Computed values

With GGA-PBEsol, we obtain for a neutral Ga-on-As antisite defect (next to 1 Al and 3 Ga) in Ga₂AlAs₃ (space group Cm) (30-atom cell) an average outward displacement of the defect's nearest neighbors of -0.006 Å and a maximum host-atom displacement of 0.048 Å.
Calculations on a neutral missing Sc atom in Sc₃TiN₄ (space group Pm3̄m) (32-atom cell) with GGA-PBEsol yield an average outward displacement of the defect's nearest neighbors of 0.077 Å and a maximum host-atom displacement of 0.189 Å.